Calculated properties

At the DFT-r2SCAN level, RuCuZn$_{6}$ (#65) shows a nearest neighbours (Cu–Zn) of 2.47 Å, a nearest neighbours (Zn–Zn) of 2.56 Å and a nearest neighbours (Ru–Zn) of 2.62 Å.

At the r2SCAN shifted to the HSE06 gap + spin-orbit coupling level, Ba$_{7}$H$_{12}$At$_{2}$ (#174) shows a refractive index at 589 nm (across c) of 2.15 and a refractive index at 589 nm (along c) of 2.13.

According to DFT-r2SCAN, Mg$_{4}$Pd$_{5}$Sb$_{4}$ (#160) has a volume of 19.7 Å³/atom.

At the DFT-r2SCAN level, Ca2Ag3GaAl4 (P-4m2) shows a volume of 20.5 Å³/atom.

According to DFT-r2SCAN, CaY$_{2}$Sc (#160) has a formation energy of 0.11 eV/atom.

According to DFT-r2SCAN, Zr6GaSn2 (P-62m) (remark: metallic, and in good metals electrons carry most of the heat) has a bulk over shear modulus of 1.78, a longitudinal sound speed of 5.29 km/s, a transverse sound speed of 3.00 km/s, a mean sound speed of 3.34 km/s, a Debye temperature of 353 K and a minimum lattice thermal conductivity of 0.79 W/(m K).

At the DFT-HSE06 level, ordered Ba$_{0.5}$Ca$_{0.5}$Te (#59) shows a computed band gap of 2.21 eV.

According to DFT-r2SCAN, Co$_{4}$AgGa$_{5}$ (#123) has a bulk modulus of 147 GPa.